First-principles data

With r2SCAN, we obtain for ThBe13 (Fm-3c, no. 226) a free-carrier plasma frequency of 4.41 eV, a r.m.s. Fermi speed of 6.60 ×10⁵ m/s and a λ × ρ0 of 17.4 ×10⁻¹⁶ Ω m².

Calculations on La6Bi3SbAs2 (C2/m, no. 12) with r2SCAN+rVV10 yield a heat of formation of -1.49 eV per atom.

Calculations on Li4PtIrO6 (C2, no. 5) with r2SCAN yield a hole eff. mass (4° from a) of 3.0 m_0, an effective mass of holes in the b direction of 19 m_0 and a mh* (4° from c*) of 30 m_0.

Calculations on C16H15BrCl3NO2 (P-1) with r2SCAN+rVV10 yield a mean net atomic charge of C from Bader analysis of 0.15 e, a mean net atomic charge of H from Bader analysis of 0.13 e, a mean net atomic charge of O from Bader analysis of -1.18 e, a mean net atomic charge of N from Bader analysis of -1.36 e, a mean net atomic charge of Br from Bader analysis of -0.12 e and a mean net atomic charge of Cl from Bader analysis of -0.19 e.

With r2SCAN, we obtain for Sr3Pd2Au (Cmmm) a distance between the nearest strontium and palladium atoms of 3.20 Å and a distance between the nearest strontium and gold atoms of 3.25 Å.

With r2SCAN, we obtain for Fe2CoNiN (P4/mmm) an average volume per atom of 10.6 Å³ per atom.

Calculations on Ca3Ni2Cu2P4 (P-3m1, no. 164) with r2SCAN yield a B0 of 90 GPa.

Calculations on Sr2MnPt3As4 (P-4m2, no. 115) with r2SCAN yield a magnitude of the Mn spin magnetic moment with spin-orbit coupling of 4.04 μB and a net spin magnetic moment including spin–orbit interaction of 4.29 μB per formula unit.